{"formula": "ordered Ga₀.₅In₀.₅P₀.₅As₀.₅", "sg": "R3m", "xc": "DFT (r2SCAN)", "E_form [eV atom⁻¹]": -0.4}
{"formula": "LuGaAlN₃", "sg": "Imm2", "xc": "RPBE", "E_form [eV atom⁻¹]": -0.7}
{"formula": "CuBeP", "sg": "P4/nmm", "xc": "DFT (LDA)", "remark": "doubtful: it includes the strain energy of another functional's geometry", "E_form [eV atom⁻¹]": 0.0}
{"formula": "RuNb₄VN₆", "sg": "P3m1", "xc": "MACE-MPA-0 (machine-learned potential)", "E_form [eV atom⁻¹]": -0.7}
{"formula": "ordered Sn₀.₅Si₁.₅GeC", "sg": "P3m1", "xc": "DFT (LDA)", "remark": "doubtful: it includes the strain energy of another functional's geometry", "E_form [eV atom⁻¹]": 0.2}
{"formula": "Mn₃Ge", "sg": "Pm-3m", "xc": "SCAN", "remark": "doubtful", "E_form [eV atom⁻¹]": 0.0}
{"formula": "InBP2", "sg": "P3m1", "xc": "PBE+D3(BJ)", "E_form [eV atom⁻¹]": 0.2}
{"formula": "SbS₂F", "sg": "P4₂/mmc", "xc": "DFT (PBEsol)", "E_form [eV atom⁻¹]": -0.2}
{"formula": "PbHgSSe", "sg": "Pmm2", "xc": "DFT (PBE)", "E_form [eV atom⁻¹]": -0.3}
{"formula": "WMoSe3Te", "sg": "P3m1", "xc": "MACE-MPA-0 (machine-learned potential)", "remark": "doubtful: it includes the strain energy of another functional's geometry", "E_form [eV atom⁻¹]": -0.5}
{"formula": "ordered HgS₀.₅Se₀.₅", "sg": "P6₃mc", "xc": "LAK", "remark": "doubtful: it includes the strain energy of another functional's geometry", "E_form [eV atom⁻¹]": 0.0}
{"formula": "PbZn2PSb", "sg": "P4mm", "xc": "DFT (PBE)", "E_form [eV atom⁻¹]": 0.1}
{"formula": "ordered MoSSe₀.₅Te₀.₅", "sg": "P3m1", "xc": "DFT (LDA)", "E_form [eV atom⁻¹]": -0.8}
{"formula": "Hf2ZrNbO8", "sg": "Amm2", "xc": "MACE-MPA-0 (machine-learned potential)", "E_form [eV atom⁻¹]": -3.3}
{"formula": "Co₄Zr₄Ge₇", "sg": "I4/mmm", "xc": "DFT (PBE)", "E_form [eV atom⁻¹]": -0.6}
{"formula": "ordered MnTe₀.₅Se₀.₅", "sg": "P3m1", "xc": "DFT (PBE)", "remark": "doubtful: it includes the strain energy of another functional's geometry", "E_form [eV atom⁻¹]": -0.1}